Compound & Symmetry & System & Theory & Remark & Result \\
\hline
orthorhombic NbCo$_{2}$NiSi$_{2}$ & #31 & - & r2SCAN meta-GGA & - & density of states within about 0.4 eV of the Fermi level 0.693 states/eV per atom \\
spinel Ni$_{3}$O$_{4}$ & - & - & DFT (PBE) & - & density of states within about 0.4 eV of the Fermi level 0.705 states/eV per atom; largest spin moment on one atom 0.378 μB \\
monoclinic Ta$_{4}$Co$_{7}$Cu & #12 & ε$_{biax}$ = +1% in the (100) plane, all other strains zero & AM05 & - & density of states within about 0.4 eV of the Fermi level 1.360 states/eV per atom; energy relative to the unstrained cell 4.898 meV/atom; mean in-plane stress, positive in tension 6.054 GPa \\
monoclinic WMo$_{2}$N$_{3}$ & #12 & [001], [010] shear strain component = +4.5% & DFT (PBE) & - & density of states within about 0.4 eV of the Fermi level 0.470 states/eV per atom; energy relative to the unstrained cell 14.68 meV/atom; shear stress 10.22 GPa \\
WRe3Se5Te3 & P3m1 & - & optB88-vdW & - & density of states within about 0.4 eV of the Fermi level 0.665 states/eV per atom; spin polarisation near the Fermi level 12.36 %; largest spin moment on one atom 0.442 μB \\
trigonal VGe$_{2}$Sb & #156 & at a pressure of 6 GPa & r2SCAN+rVV10 & - & density of states within about 0.4 eV of the Fermi level 0.596 states/eV per atom \\
Sb & Cmce & - & RPBE & - & density of states within about 0.4 eV of the Fermi level 0.251 states/eV per atom \\
cubic TaWC$_{2}$ & #227 & - & RPBE & doubtful & density of states within about 0.4 eV of the Fermi level 0.400 states/eV per atom \\
WMo₂ReS₈ & Imm2 & +2.4% biaxial strain in (010), no Poisson relaxation & PBE+D3(BJ) & doubtful & density of states within about 0.4 eV of the Fermi level 0.265 states/eV per atom \\
rhombohedral RuCoSi$_{4}$ & #166 & at a pressure of 16 GPa & PW91 & - & density of states within about 0.4 eV of the Fermi level 0.356 states/eV per atom \\
trigonal MnFe$_{2}$Ni$_{9}$ & #164 & ε$_{biax}$ = +3% in the (0001) plane, all other strains zero & DFT (PBEsol) & - & density of states within about 0.4 eV of the Fermi level 0.859 states/eV per atom; spin polarisation near the Fermi level -41.39 %; largest spin moment on one atom 3.314 μB; energy relative to the unstrained cell 28.48 meV/atom; mean in-plane stress, positive in tension 13.08 GPa \\
orthorhombic WMo & #65 & - & DFT (PBEsol) & - & density of states within about 0.4 eV of the Fermi level 0.577 states/eV per atom \\